First-principles data

Calculations on (C_O + H) near the a-SiO2/a-InGaZnO4 interface (model 2) (3.7 Å from interface 1 on the amorphous InGaZnO4 side) with HISS (remark: one site in one model; includes a wider rearrangement of the stack; an unsure charge correction; the passivant doesn't stay bonded at the defect; its depth differs with its charge; not checked against measurements) yield an energy of reaction for passivation, atoms referenced to H2 molecules, Fermi energy at midgap of a-InGaZnO4 (negative = exothermic) of -1.17 eV.
Calculations on N on Si's site with added H near the interface of pseudomorphic Si0.75Ge0.25 on Si(001) (at a depth of 7.2 Å in the Si from interface 1) with DFT-r2SCAN (remark: one site in one model; not checked against measurements) yield a passivation energy ΔE_pass w.r.t. molecular H2 at EF − E_VBM = Eg/2 in Si0.75Ge0.25 (< 0 if exothermic) of -0.58 eV.
Calculations on the oxygen vacancy with added hydrogen near the interface between SiO2 and (001) silicon (0.5 Å from interface 1 on the amorphous SiO2 side) with DFT-HSE06 (remark: one site in one model; not checked against measurements) yield a passivation reaction energy referenced to molecular H2 (EF at Si mid-gap, negative = exothermic) of 0.74 eV.
Calculations on Si on Ga's site with added H near the interface of amorphous SiO2 on β-Ga2O3(-201) (2.5 Å inside β-phase Ga2O3 from interface #1) with DFT-HSE06 (remark: one site in one model; its depth differs with its charge; not checked against measurements) yield a passivation reaction energy (negative if exothermic) exchanging atoms with H2 molecules (Fermi level at mid-gap of β-Ga2O3) of -1.28 eV.
With DFT-HSE06, we obtain for a near-interface V_O plus H for Al2O3 on In-terminated InAs(001) (0.4 Å into the amorphous Al2O3 from interface 1, the upper cation-terminated (001) face of InAs against Al2O3) (remark: one site in one model; includes a wider rearrangement of the stack; a lower structure may be missing; not checked against measurements) a passivation energy ΔE_pass w.r.t. molecular H2 at EF − E_VBM = Eg/2 in InAs (< 0 if exothermic) of -0.08 eV.
Calculations on an O vacancy plus H close to the interface between monoclinic-phase HfO2(001) and amorphous SiO2 (at a depth of 2.5 Å in monoclinic HfO2 from interface 1) with DFT-HSE06 (remark: one site in one model; a nearby site is lower; a lower state of another sort isn't counted; not checked against measurements) yield a passivation reaction energy (negative if exothermic) exchanging atoms with H2 molecules (Fermi level at mid-gap of monoclinic HfO2) of -0.59 eV.
With HISS, we obtain for an O vacancy with added 2 H near the interface of SiO2 on the polar faces of 4H-SiC (in a-SiO2 2.6 Å from interface 1, the Si-face 4H-SiC(0001)/a-SiO2 interface) (remark: one site in one model; not checked against measurements) a ΔE_pass (molecular H2 reference, EF at 4H-SiC midgap, negative if exothermic) of -0.57 eV.
Calculations on C on O's site with added H near the interface of amorphous Al2O3 on bixbyite In2O3(001) (6.2 Å into the bixbyite In2O3 from interface 1) with DFT-r2SCAN (remark: one site in one model; includes a wider rearrangement of the stack; an unsure charge correction; its depth differs with its charge; the passivant doesn't stay bonded at the defect; not checked against measurements) yield a reaction energy ΔE for passivation with a reservoir of H2 molecules and the Fermi level in the middle of the bixbyite In2O3 band gap (exothermic if ΔE < 0) of -0.24 eV.